{"compound": "Mo", "space_group": "Im-3m, #229", "system": "He_i at the 71° mixed 1/2⟨111⟩ dislocation, Burgers vector b = 1/2⟨111⟩, ξ = ⟨111⟩, glide on (110), linear defect density of 1 per 8.1 Å", "method": "DFT-PBEsol", "dNN(He) at the dislocation core [Å]": 1.79, "Löwdin charge on He at the dislocation core [e]": 0.17, "core-centre distance of the minimum-energy site [Å]": 1.5, "excess Voronoi volume of its most stable site in the clean dislocation core [%]": 6.2}